compound & symmetry & system & functional & volume [Å³ per atom] \\
\hline
Cs$_{2}$LiRhF$_{6}$ & P$\bar{3}$m1, #164 & uniaxially strained by -2% along [11$\bar{2}$0] & PET-MAD-S 1.6 (machine-learned potential) & 17.0 \\
B8 BaO & - & -2.4% (11$\bar{2}$0) biaxial strain & PBEsol & 19.4 \\